Simulation summary

rVV10 predicts that C12H12Sb2S2 [P-1] (at 3 GPa) has a calculated VBM–CBM gap of 0.92 eV.
vdW-DF-cx predicts that ordered Cd0.5Zn0.5S [P-4m2] (biaxially strained by +1.6% in the (110) plane) has an atomic volume of 22.2 A^3/atom.
HSE06 gives AlCaCu2 [R-3m] (constrained to the BaCu2Al lattice) a DOS within ~0.2 eV of EF of 0.395 states/eV per atom and a mean Fermi speed of 8.565 10⁵ m/s.
LDA gives Au3CoSn4 [P-3m1] a calculated VBM–CBM gap of 0.00 eV.
r2SCAN predicts that CsPbCO3H [P-6m2] (P = 4.5 GPa) has an a of 5.326 Å, a c-axis lattice parameter of 4.692 Å, a density of 5.779 g cm⁻³, an avg. NN distance rNN of 1.828 Å, a shortest C–neighbor distance in the first coordination shell of 1.289 Å and a largest C–ligand distance in the first coordination shell of 1.289 Å.
PET-OMat-S (machine-learned potential) gives Cd2N4VW [P-6m2] a C44 of 2.99 GPa and a Poisson's ratio νH in the Hill approximation of 0.422.
SCAN+rVV10 gives Ba2HfSe4 [I4/mmm] (remark: doubtful: it includes the strain energy of another functional's geometry) a ΔHf of -1.99 eV per atom.
PBEsol predicts that Ir3Co4Ni [P4mm] (remark: doubtful: differences from other cells or methods may come from unequal k-meshes, smearings or other settings) has a magnetocrystalline anisotropy per atom (positive favours an easy axis over an easy plane) of -0.242 meV atom⁻¹ and a magnetocrystalline anisotropy constant K (K > 0 for an easy axis) of -3.284 MJ/m³.
r2SCAN+rVV10 predicts that Hf2N7Ti3W2 [R3m] has a calculated VBM–CBM gap of 0.00 eV.
LDA predicts that AlCo2Ga2 [P-3m1] (constrained to the Co2AlSi2 lattice) has a DOS within ~0.2 eV of EF of 0.711 states/eV per atom.
SCAN+rVV10 predicts that Al6AsN2P3 [P3m1] has an atomic volume of 17.0 A^3/atom.
HSE06+D3(BJ) gives Ga2Sb2Se3Te3 [R3m] a calculated VBM–CBM gap of 0.00 eV.
PET-OMat-S (machine-learned potential) gives Ag3AuTi3 [Cmmm] (biaxially strained by -2.4% in the (010) plane) an atomic volume of 16.9 A^3/atom.
WC gives Cd3Nb [Pm-3m] a DOS within ~0.2 eV of EF of 0.425 states/eV per atom, a mean Fermi speed of 4.762 10⁵ m/s, a Hill-averaged shear modulus GH of 54.94 GPa, a Young's modulus (Voigt–Reuss–Hill average) of 141.6 GPa, a C11 of 160.5 GPa and a C12 of 87.49 GPa.
PBEsol gives Mo3O12Re [Im-3m] a bulk modulus K of 233 GPa.
HLE17 predicts that K2Sb2Se3Te [P1] (constrained to the Rb2Sb2TeSe3 lattice) has an average electron effective mass of 0.66 m_e.